First-principles data

With GGA-PBE, we obtain for rock-salt NaI (110) (film 9.1 angstroms in thickness) an electron affinity (EA) of 2.51 eV. In the lab, NaI (Fm-3m) shows an electron affinity of 1.5 eV.
Calculations on beta-NaFeO2-type MgSiN2 (100) (film 13.2 angstroms in thickness) with HSE06@PBE yield an ionization potential (IP) of 5.73 eV.
With r²SCAN, we obtain for a (110)-oriented surface of sinoite (Si2N2O) (film 14.2 angstroms in thickness) a theoretical minimum vertical band gap of 4.490 eV.
With GGA-PBE, we obtain for Zn3O2S (space group Imm2) a unit cell dimension a of 3.473 Å, a unit cell dimension b of 10.42 Å, a c-axis lattice parameter of 4.822 Å, a density ρ of 4.952 g/cc, an average distance from each atom to its closest neighbor of 2.059 Å and a smallest interatomic separation of 2.008 Å.
Calculations on zirconium on the titanium site in TiW7 (space group P2/m) (1 out of 4) with GGA-PBE yield a near-Fermi-level density of states (DOS, window half-width ≈ 0.4 eV) of 0.503 states/eV per atom.
With GGA-PBEsol, we obtain for a neutral silver vacancy (next to 6 Ag, 2 Au and 4 Pd) in PdAuAg2 (space group Pmm2) (pure-element reservoirs, 32-atom supercell) an energy of formation of 1.09 eV.
Calculations on SnZnSSe (space group P3m1) with HSE06@PBE yield a theoretical electronic band gap of 1.82 eV.
With GGA-PBE, we obtain for a sheet of WSeS (remark: doubtful) an ionization potential (IP) of 5.12 eV.
With GGA-PBE, we obtain for Lu2TaNbO8 (space group P2) (remark: doubtful) an average electron effective mass of 2.62 m_e.
With LDA, we obtain for NbRu3 (space group P4/mmm) (-1.6% biaxial strain in the (001) plane) a near-Fermi-level density of states (DOS, window half-width ≈ 0.4 eV) of 1.065 states/eV per atom.
Calculations on Hf3Rh3SiGe2 (space group P-6) with MACE-MPA-0 (machine-learned potential) yield an isotropic shear modulus μ (Hill approximation) of 77.61 GPa, an aggregate Young's modulus Y (VRH) of 203.7 GPa, an ω_max(Γ) of the simulation cell of 337.0 cm^-1, a Hill-averaged Poisson ratio of 0.312, a longitudinal wave speed cL in a polycrystal of 4.994 km s⁻¹ and a transverse sound velocity vt of the polycrystalline aggregate of 2.608 km s⁻¹.
With GGA-PBE, we obtain for PdNiGe2 (space group P21/m) a near-Fermi-level density of states (DOS, window half-width ≈ 0.2 eV) of 0.351 states/eV per atom.